Calculated properties

Crystal	Symmetry	System	Functional	Computed band gap [eV]	measured
trigonal PbTaS<sub>3</sub>Te	P3m1	under 0.5 GPa	PBE+D3(BJ)	0.00	-
trigonal AlIn<sub>2</sub>N<sub>3</sub>	P-3m1	-	GW (G0W0@LDA)	1.70	-
tetragonal AgCsO	I4/mmm	initial structure: I-4m2	PW91	1.46	-
rhombohedral Pb<sub>5</sub>S<sub>2</sub>Se<sub>3</sub>	R-3m	-	hybrid DFT (HSE06)	0.90	-
TiSiC2	R3m	+2% uniaxial strain along [0001]	GW (G0W0@PBE)	1.70	-
rhombohedral VCrO<sub>3</sub>	R3c	under +1.5% shear between [1-100] and [11-20]	DFT-LDA	0.00	-
SrInSi2	P4/mmm	at 0.5 GPa	DFT (r2SCAN)	0.00	-
CuAu-ordered Ga<sub>2</sub>PAs	-	-	HSE06@PBE	1.81	GaP0.5As0.5 (alloy, F-43m): band gap = 2.05 eV